According to HISS, interstitial O near the interface of SiO$_2$ on the polar faces of 4H-SiC (5.0 Å into the amorphous SiO2 from interface 2, the C face, (000-1), of 4H-SiC against SiO2, bonded to 2 Si at charge 0, bonded to 2 Si at charge -2, Fermi level at the VBM of 4H-SiC, against O2 molecules) (remark: one site in one model; not checked against measurements) has a defect formation energy in charge state 0 of 1.29 eV.
According to r2SCAN+rVV10, an O vacancy near the interface of amorphous Al$_2$O$_3$ on one-layer MoS$_2$ (Al$_2$O$_3$ (amorphous), 1.5 Å in from interface 1, site with aluminum coordination 3, μ$_e$ at the valence band top of MoS$_2$ (monolayer), energy referred to O$_2$ molecules) (remark: one site in one model; includes a wider rearrangement of the stack; not converged with the cell's size; a lower structure may be missing; not checked against measurements) has a defect formation energy in charge state +2 of 1.33 eV.